Simulation summary

At the ωB97M-V//ωB97X-D3(BJ) level, the bimolecular oxidative-addition reaction between MoI4(g) and H2(g) producing MoH2I4(g) (remark: this method missed its lab check on activation energies; the saddle lies below the product) shows a 298 K activation enthalpy for the singlet channel measured from the separated-reactant asymptote of 115.6 kJ mol⁻¹.
At the ωB97M-V//ωB97X-D3(BJ) level, the gas-phase ligand exchange WO(CH3)3Cl + Al(CH3)3 → WO(CH3)4 + Al(CH3)2Cl (remark: not checked against measurements; the saddle lies below the separated products) shows a 298 K activation enthalpy for the singlet channel measured from the separated-reactant asymptote of -48.3 kJ mol⁻¹.
At the PBE0-D3(BJ)//ωB97X-D3(BJ) level, the gas-phase proton-transfer reaction MoOCl3F + HF → MoOCl2F2 + HCl (remark: the same calculation in ωB97M-V missed its lab check on activation energies) shows a 298 K activation enthalpy for the singlet channel measured from the separated-reactant asymptote of 24.7 kJ mol⁻¹.
According to PW6B95-D3(BJ)//ωB97X-D3(BJ), the bimolecular oxidative-addition reaction between Ir(CH2CHCH2)(CO)3(g) and HI(g) producing IrH(CH2CHCH2)I(CO)3(g) (remark: the same calculation in ωB97M-V missed its lab check on activation energies; part of the path wasn't followed, so the barrier may be higher) has a 298 K activation enthalpy for the singlet channel measured from the separated-reactant asymptote of 36.2 kJ mol⁻¹.
At the PW6B95-D3(BJ)//ωB97X-D3(BJ) level, the oxidative addition [Ir(Me-amd)(CO)2] + CH4 → [IrH(Me-amd)(CH3)(CO)2] in the gas phase (Me-amd: N,N'-dimethylacetamidinate) (remark: the same calculation in ωB97M-V missed its lab check on activation energies) shows a 298 K activation enthalpy for the singlet channel measured from the separated-reactant asymptote of 160.3 kJ mol⁻¹.
According to r2SCAN-D4//ωB97X-D3(BJ), the gas-phase proton-transfer reaction SiHCl2OCH3 + CH3OH → SiCl2(OCH3)2 + H2 (remark: the same calculation in ωB97M-V missed its lab check on activation energies) has a 298 K activation enthalpy for the singlet channel measured from the separated-reactant asymptote of 99.8 kJ mol⁻¹.
According to PBE0-D3(BJ)//ωB97X-D3(BJ), the gas-phase protolysis TaH3Cp2 + HCl → TaH2Cp2Cl + H2 (remark: the same calculation in ωB97M-V missed its lab check on activation energies) has a 298 K activation enthalpy for the singlet channel measured from the separated-reactant asymptote of 66.9 kJ mol⁻¹.
At the PBE0-D3(BJ)//ωB97X-D3(BJ) level, the gas-phase protolysis Ir(EtCp)(CO)2 + CH3OH → Ir(CH3O)(CO)2 + EtCpH (EtCpH: 1-ethylcyclopentadiene) (remark: the same calculation in ωB97M-V missed its lab check on activation energies; the saddle lies below the separated products; part of the path wasn't followed, so the barrier may be higher) shows a 298 K activation enthalpy for the singlet channel measured from the separated-reactant asymptote of 83.5 kJ mol⁻¹.
According to PW6B95-D3(BJ)//ωB97X-D3(BJ), the gas-phase ligand exchange ZrHF3 + SiH4 → ZrH2F2 + SiH3F (remark: not checked against measurements; the saddle lies below the separated products) has a 298 K activation enthalpy for the singlet channel measured from the separated-reactant asymptote of 86.4 kJ mol⁻¹.
At the r2SCAN-D4//ωB97X-D3(BJ) level, the gas-phase proton-transfer reaction Si(OCH3)4 + CH3CH2OH → Si(OCH2CH3)(OCH3)3 + CH3OH (remark: the same calculation in ωB97M-V missed its lab check on activation energies) shows a 298 K activation enthalpy for the singlet channel measured from the separated-reactant asymptote of 70.6 kJ mol⁻¹.
At the PBE0-D3(BJ)//ωB97X-D3(BJ) level, the gas-phase proton-transfer reaction SiH3Br + H2 → SiH4 + HBr (remark: the same calculation in ωB97M-V missed its lab check on activation energies) shows a 298 K activation enthalpy for the singlet channel measured from the separated-reactant asymptote of 204.8 kJ mol⁻¹.
According to PW6B95-D3(BJ)//ωB97X-D3(BJ), the gas-phase oxidative addition RhCl(PF3) + HBr → RhHBrCl(PF3) (remark: the same calculation in ωB97M-V missed its lab check on activation energies) has an activation enthalpy at 298 K relative to the separated reactants on the triplet surface of -6.8 kJ mol⁻¹.
At the r2SCAN-D4//ωB97X-D3(BJ) level, the gas-phase reaction Mo(MeCp)(CO)(NO) + SiF(OH)(OSiH3)2 → MoH(OSiF(OSiH3)2)(MeCp)(CO)(NO) (second reactant: a molecular model of a silanol beside a fluoride; surface modeled: silica) (remark: not checked against measurements) shows a 298 K activation enthalpy for the singlet channel measured from the separated-reactant asymptote of -54.1 kJ mol⁻¹.
At the PW6B95-D3(BJ)//ωB97X-D3(BJ) level, the gas-phase oxidative addition of CH3OH to [Rh(acac)(cod)] to give [RhH(CH3O)(acac)(cod)] (acac: acetylacetonate, cod: 1,5-cyclooctadiene) (remark: the same calculation in ωB97M-V missed its lab check on activation energies) shows a 298 K activation enthalpy for the singlet channel measured from the separated-reactant asymptote of 166.0 kJ mol⁻¹.
According to ωB97M-V//ωB97X-D3(BJ), gas-phase ligand exchange between TaH3Br2 and SiH4 to form TaH4Br and SiH3Br (remark: not checked against measurements; the saddle lies below the separated products) has a 298 K activation enthalpy for the singlet channel measured from the separated-reactant asymptote of 69.0 kJ mol⁻¹.
At the ωB97M-V//ωB97X-D3(BJ) level, the gas-phase protolysis Nb((CH3)3CN)(N(CH3)2)3 + CH3OH → Nb((CH3)3CN)(N(CH3)2)2(CH3O) + HN(CH3)2 (remark: this method missed its lab check on activation energies) shows a 298 K activation enthalpy for the singlet channel measured from the separated-reactant asymptote of -25.3 kJ mol⁻¹.
According to PW6B95-D3(BJ)//ωB97X-D3(BJ), the gas-phase protolysis MoHCp(CO)3 + N2H4 → MoH(NH2NH)(CO)3 + CpH (remark: the same calculation in ωB97M-V missed its lab check on activation energies; the saddle lies below the separated products) has a 298 K activation enthalpy for the singlet channel measured from the separated-reactant asymptote of 134.8 kJ mol⁻¹.
At the r2SCAN-D4//ωB97X-D3(BJ) level, gas-phase ligand exchange between SnCl4 and GeH4 to form SnHCl3 and GeH3Cl (remark: not checked against measurements) shows a 298 K activation enthalpy for the singlet channel measured from the separated-reactant asymptote of 130.4 kJ mol⁻¹.
At the PBE0-D3(BJ)//ωB97X-D3(BJ) level, the gas-phase proton-transfer reaction GeCl4 + PH3 → GeCl3PH2 + HCl (remark: the same calculation in ωB97M-V missed its lab check on activation energies) shows a 298 K activation enthalpy for the singlet channel measured from the separated-reactant asymptote of 125.3 kJ mol⁻¹.
At the PW6B95-D3(BJ)//ωB97X-D3(BJ) level, gas-phase ligand exchange between TaF5 and SiCl(CH3)3 to form TaClF4 and SiF(CH3)3 (remark: not checked against measurements) shows a 298 K activation enthalpy for the singlet channel measured from the separated-reactant asymptote of 23.9 kJ mol⁻¹.
According to ωB97M-V//ωB97X-D3(BJ), the gas-phase protolysis SiH(N(CH3)2)3 + N2H4 → SiH(N(CH3)2)2(NHNH2) + HN(CH3)2 (remark: this method missed its lab check on activation energies) has a 298 K activation enthalpy for the singlet channel measured from the separated-reactant asymptote of 104.3 kJ mol⁻¹.
According to r2SCAN-D4//ωB97X-D3(BJ), the bimolecular oxidative-addition reaction between Ru(CH2CHCHCH2)(CO)2(g) and CH3CH2I(g) producing Ru(CH2CHCHCH2)(C2H5)I(CO)2(g) (remark: the same calculation in ωB97M-V missed its lab check on activation energies; backside and radical paths weren't searched) has a 298 K activation enthalpy for the singlet channel measured from the separated-reactant asymptote of 44.3 kJ mol⁻¹.
At the ωB97M-V//ωB97X-D3(BJ) level, the gas-phase reaction of SnCl4 with CH3CH(CH3)OH to form Sn(CH3CH(CH3)O)Cl3 by proton transfer and HCl elimination (remark: this method missed its lab check on activation energies; the saddle lies below the separated products) shows a 298 K activation enthalpy for the singlet channel measured from the separated-reactant asymptote of 37.8 kJ mol⁻¹.
According to PBE0-D3(BJ)//ωB97X-D3(BJ), the gas-phase protolysis RuCp2 + PH3 → Ru(PH2)Cp + CpH (remark: the same calculation in ωB97M-V missed its lab check on activation energies; the saddle lies below the separated products) has a 298 K activation enthalpy for the singlet channel measured from the separated-reactant asymptote of 164.5 kJ mol⁻¹.
At the ωB97M-V//ωB97X-D3(BJ) level, the gas-phase silylation MoHCp(CO)3 + Si2H6 → Mo(SiH3)Cp(CO)3 + SiH4 (remark: not checked against measurements) shows a 298 K activation enthalpy for the singlet channel measured from the separated-reactant asymptote of 273.1 kJ mol⁻¹.
According to PW6B95-D3(BJ)//ωB97X-D3(BJ), the gas-phase ligand exchange HfHF3 + SiH4 → HfH2F2 + SiH3F (remark: not checked against measurements; the saddle lies below the separated products) has a 298 K activation enthalpy for the singlet channel measured from the separated-reactant asymptote of 87.5 kJ mol⁻¹.
According to PW6B95-D3(BJ)//ωB97X-D3(BJ), the gas-phase ligand exchange SiH3N(CH3)2 + SnCl4 → SiH2ClN(CH3)2 + SnHCl3 (remark: not checked against measurements) has a 298 K activation enthalpy for the singlet channel measured from the separated-reactant asymptote of 76.8 kJ mol⁻¹.
According to r2SCAN-D4//ωB97X-D3(BJ), the gas-phase proton-transfer reaction TaF5 + PH3 → Ta(PH2)F4 + HF (remark: the same calculation in ωB97M-V missed its lab check on activation energies; the saddle lies below the separated products) has a 298 K activation enthalpy for the singlet channel measured from the separated-reactant asymptote of 104.4 kJ mol⁻¹.
According to ωB97M-V//ωB97X-D3(BJ), the gas-phase proton-transfer reaction Mo(OH)3F3 + H2O → Mo(OH)4F2 + HF (remark: this method missed its lab check on activation energies) has a 298 K activation enthalpy for the singlet channel measured from the separated-reactant asymptote of 39.2 kJ mol⁻¹.
At the ωB97M-V//ωB97X-D3(BJ) level, gas-phase Ru(p-cymene)(TMM) + CH3 ⟶ Ru(cyclo[C(CH(CH2)(CH3))CHCHC(CH3)CHCH])(TMM) + CH4 (cymene: p-cymene, tmm: trimethylenemethane) (remark: this method missed its lab check on activation energies) shows a ΔH‡(298 K) relative to separated reactants on the doublet surface of 53.6 kJ mol⁻¹.
At the PW6B95-D3(BJ)//ωB97X-D3(BJ) level, the gas-phase protolysis RuF5 + CH3CH(CH3)OH → Ru(CH3CH(CH3)O)F4 + HF (remark: the same calculation in ωB97M-V missed its lab check on activation energies; the saddle lies below the separated products) shows an enthalpic barrier on the quartet potential energy surface at 298 K with respect to infinitely separated reactants of -92.1 kJ mol⁻¹.
At the r2SCAN-D4//ωB97X-D3(BJ) level, the gas-phase protolysis AlH(CH3)(OH) + H2O → AlH(OH)2 + CH4 (remark: the same calculation in ωB97M-V missed its lab check on activation energies) shows a 298 K activation enthalpy for the singlet channel measured from the separated-reactant asymptote of -27.5 kJ mol⁻¹.